DFT results

r2SCAN gives NaGdCuI5 (P-1) a crystal density of 4.66 g cm⁻³, an energy above the convex hull of competing phases of 39 meV atom⁻¹ and a cohesive energy per atom of 3.10 eV per atom.

r2SCAN predicts that RbLa2Ti2NbO10 (P4mm) has a crystal density of 5.21 g cm⁻³, an energy above the convex hull of competing phases of 16 meV atom⁻¹ and a cohesive energy per atom of 6.64 eV per atom.

r2SCAN gives LaRu3B2 (P6/mmm) a crystal density of 9.46 g cm⁻³, an energy above the convex hull of competing phases of 50 meV atom⁻¹, a cohesive energy per atom of 6.31 eV per atom and a DOS at the Fermi level of 0.62 per eV per atom.

r2SCAN gives Pb2VO4 (I4/mmm) a crystal density of 9.00 g cm⁻³ and a cohesive energy per atom of 4.87 eV per atom.

r²SCAN+rVV10 gives TlScSb2O8 (Imm2) a crystal density of 6.98 g cm⁻³ and a cohesive energy per atom of 4.83 eV per atom.

r2SCAN gives Mg2HfO4 (Imma) a crystal density of 5.90 g cm⁻³, an energy above the convex hull of competing phases of 66 meV atom⁻¹ and a cohesive energy per atom of 6.28 eV per atom.

Experimentally, Rb2MnF6 (Fm-3m) has a density of 3.73 g/cm³ (cubic, K2PtCl6 type, X-ray density). r²SCAN+U+rVV10 predicts that Rb2MnF6 (Fm-3m) has a crystal density of 3.87 g cm⁻³ and an energy above the convex hull of competing phases of 7 meV atom⁻¹.

r2SCAN gives HfNb3Ge (I4/mmm) a crystal density of 9.60 g cm⁻³, a cohesive energy per atom of 6.25 eV per atom and a DOS at the Fermi level of 0.789 per eV per atom.

r2SCAN gives RbPdCrF6 (Imma) a crystal density of 4.20 g cm⁻³ and a cohesive energy per atom of 4.08 eV per atom.

r2SCAN gives K3Cu8Se6 (C2/m) a crystal density of 5.30 g cm⁻³, an energy above the convex hull of competing phases of 14 meV atom⁻¹, a cohesive energy per atom of 3.43 eV per atom and a DOS at the Fermi level of 0.325 per eV per atom.

r²SCAN+rVV10 gives Cs2Cd3SnAs4 (Cm) a crystal density of 5.59 g cm⁻³, an energy above the convex hull of competing phases of 7 meV atom⁻¹, a cohesive energy per atom of 2.55 eV per atom and a DOS at the Fermi level of 0.09 per eV per atom.

r²SCAN+U+rVV10 gives Tl2TiCl5 (P4/mmm) a crystal density of 4.55 g cm⁻³ and an energy above the convex hull of competing phases of 35 meV atom⁻¹.

r2SCAN predicts that YNi3B2 (P6/mmm) has a crystal density of 7.19 g cm⁻³, an energy above the convex hull of competing phases of 73 meV atom⁻¹, a cohesive energy per atom of 5.53 eV per atom and a DOS at the Fermi level of 0.62 per eV per atom.

r2SCAN gives Li2Zr2As3 (R-3m) (non-spin-polarized) a crystal density of 5.26 g cm⁻³, a cohesive energy per atom of 4.42 eV per atom and a DOS at the Fermi level of 0.27 per eV per atom.

r2SCAN predicts that CaGa2N2 (R-3m) has a crystal density of 5.22 g cm⁻³, an energy above the convex hull of competing phases of 15 meV atom⁻¹ and a cohesive energy per atom of 4.23 eV per atom.

r²SCAN+rVV10 gives NaNi3TlS2 (R-3m) a crystal density of 6.33 g cm⁻³, a cohesive energy per atom of 3.92 eV per atom and a DOS at the Fermi level of 0.339 per eV per atom.

r2SCAN gives L12 HfPt3 (Pm-3m) a crystal density of 19.72 g cm⁻³, an energy above the convex hull of competing phases of -143 meV atom⁻¹, a cohesive energy per atom of 7.00 eV per atom and a DOS at the Fermi level of 0.05 per eV per atom.

r2SCAN gives VRhPd2 (P4/mmm) a crystal density of 10.75 g cm⁻³, an energy above the convex hull of competing phases of 67 meV atom⁻¹, a cohesive energy per atom of 4.84 eV per atom and a DOS at the Fermi level of 1.01 per eV per atom.

r2SCAN gives SrCuSF (P4/nmm) a crystal density of 5.01 g cm⁻³, an energy above the convex hull of competing phases of -17 meV atom⁻¹ and a cohesive energy per atom of 4.69 eV per atom.

r2SCAN gives Ruddlesden–Popper Rb2La2Ti3O10 a crystal density of 5.38 g cm⁻³, an energy above the convex hull of competing phases of -17 meV atom⁻¹ and a cohesive energy per atom of 6.35 eV per atom.

r2SCAN predicts that CsSiCl3 (R3m) has a crystal density of 2.69 g cm⁻³ and a cohesive energy per atom of 3.31 eV per atom.

r2SCAN predicts that RbCaRu4SiAs3 (I4/mmm) has a crystal density of 6.43 g cm⁻³, an energy above the convex hull of competing phases of -23 meV atom⁻¹, a cohesive energy per atom of 4.80 eV per atom and a DOS at the Fermi level of 0.21 per eV per atom.

r²SCAN+D4 gives P4S16 (P-1) a crystal density of 2.01 g cm⁻³.

As measured, BiBr3 (P21/c) has a density of 5720 kg/m³ (298 K). r²SCAN+D4 gives BiBr3 (P63/mmc) a crystal density of 2.51 g cm⁻³ and an energy above the convex hull of competing phases of 139 meV atom⁻¹.

r²SCAN+U predicts that Na2CaMnCl6 (R-3) has a crystal density of 2.36 g cm⁻³ and an energy above the convex hull of competing phases of 13 meV atom⁻¹.

r2SCAN gives EuIrPt (Imma) a crystal density of 15.86 g cm⁻³, an energy above the convex hull of competing phases of 11 meV atom⁻¹, a cohesive energy per atom of 5.81 eV per atom and a DOS at the Fermi level of 1.04 per eV per atom.

HSEsol predicts that CsTaS3 (P63/mmc) has a crystal density of 5.03 g cm⁻³ and an energy above the convex hull of competing phases of 52 meV atom⁻¹.

r²SCAN+U predicts that CaFeO3 (P-1) has a crystal density of 4.00 g cm⁻³ and an energy above the convex hull of competing phases of 95 meV atom⁻¹.

r2SCAN gives Li2CdPb (F-43m) a crystal density of 6.69 g cm⁻³, an energy above the convex hull of competing phases of 11 meV atom⁻¹, a cohesive energy per atom of 2.06 eV per atom and a DOS at the Fermi level of 0.11 per eV per atom.

PBE predicts that CePtIn (Pnma) has a crystal density of 10.74 g cm⁻³, an energy above the convex hull of competing phases of 51 meV atom⁻¹, a cohesive energy per atom of 4.94 eV per atom and a DOS at the Fermi level of 2.15 per eV per atom.

PBE predicts that OsBe (Pm-3m) has a crystal density of 15.05 g cm⁻³, a cohesive energy per atom of 6.09 eV per atom and a DOS at the Fermi level of 0.76 per eV per atom.

r²SCAN+rVV10 gives Ag2ReI6 (R-3) a crystal density of 6.47 g cm⁻³, an energy above the convex hull of competing phases of 12 meV atom⁻¹ and a cohesive energy per atom of 2.70 eV per atom.